Calculated properties

BaNaP (space group F-43m)
functional: DFT (PBEsol)
bulk modulus K: 31 GPa

NaAuTe (space group P63/mmc)
functional: PET-MAD-S 1.6 (machine-learned potential)
bulk modulus K: 35 GPa

Hf2NaN3 (space group P-3m1)
functional: PET-OMAD-S+D3(BJ) (machine-learned potential)
bulk modulus K: 149 GPa

ZrHf5Se3 (space group R3)
functional: DFT (r2SCAN)
bulk modulus K: 120 GPa

Bi2NiV6 (space group P-62m), on the lattice of Ti6NiBi2
functional: DFT (r2SCAN)
remark: doubtful
bulk modulus K: 60 GPa

Zn2CdTe3 (space group Cmc21)
functional: SevenNet-0+D3(BJ) (machine-learned potential)
bulk modulus K: 45 GPa

SnB2O3F2 (space group P31m)
functional: DFT (r2SCAN)
bulk modulus K: 69 GPa

AuPt6Fe (space group I4/mmm)
functional: EAM (force field)
bulk modulus K: 275 GPa

In2BP2As (space group I-4m2)
functional: DFT (PBEsol)
bulk modulus K: 80 GPa

VW2S5Te (space group P3m1)
functional: rVV10
bulk modulus K: 55 GPa

MnAgF3 (space group Pm-3m)
functional: DFT (PBEsol)
bulk modulus K: 84 GPa

Cu2UP2O10 (space group C2/m)
functional: DFT (PBEsol)
bulk modulus K: 81 GPa

CaSrSiO4 (space group Cmcm)
functional: DFT (PBEsol)
bulk modulus K: 150 GPa

Al3S4 (space group Fd-3m)
functional: DFT (LDA)
bulk modulus K: 93 GPa

AuAgSr2O4 (space group C2/m)
functional: DFT (PBEsol)
bulk modulus K: 92 GPa

Sn4Ir5Hf (space group P4/mmm)
functional: PET-OMat-S (machine-learned potential)
bulk modulus K: 167 GPa

Rb2SBr4 (space group I4/mmm)
functional: DFT (r2SCAN)
bulk modulus K: 11 GPa

Pt2PdCo3 (space group Amm2)
functional: PET-OMat-S (machine-learned potential)
bulk modulus K: 177 GPa

Sn3Te (space group I-4)
functional: PET-OMAD-S (machine-learned potential)
bulk modulus K: 44 GPa

B1 InN
functional: DFT (r2SCAN)
bulk modulus K: 186 GPa
experiment: bulk modulus = 170 GPa (rocksalt)

RuCo4Ni3 (space group Pmmm)
functional: MACE-MPA-0 (machine-learned potential)
bulk modulus K: 223 GPa

HfTa2Cu3Zn6 (space group Cmm2)
functional: PET-OMat-S (machine-learned potential)
bulk modulus K: 114 GPa

TiNb2AlC2 (space group P63/mmc)
functional: PET-OMAD-S (machine-learned potential)
bulk modulus K: 174 GPa

RhNaS2 (space group P-3m1)
functional: hybrid DFT (HSE06)
bulk modulus K: 76 GPa

Ga2Cu6Ca (space group P4/mmm), on the lattice of CaCu6Si2
functional: hybrid DFT (HSE06)
bulk modulus K: 112 GPa

C10H6Ga2F4N4 (space group C2/m)
functional: rVV10
bulk modulus K: 15 GPa

Sn (space group P43212)
functional: DFT (PBEsol)
bulk modulus K: 38 GPa
experiment: Sn (I41/amd): bulk modulus = 58.2 GPa (cast)

Mg2Cd2Se3Te (space group C2)
functional: DFT (r2SCAN)
bulk modulus K: 48 GPa

Fe2Ba2O5 (space group P4/mmm)
functional: PET-OMat-S (machine-learned potential)
remark: not the ground state
bulk modulus K: 111 GPa

In2CdO4 (space group P-42m)
functional: hybrid DFT (HSE06)
bulk modulus K: 76 GPa

AuRu4Ta (space group F-43m)
functional: DFT (r2SCAN)
bulk modulus K: 266 GPa

AlVCr (space group I4mm)
functional: MACE-MPA-0 (machine-learned potential)
bulk modulus K: 160 GPa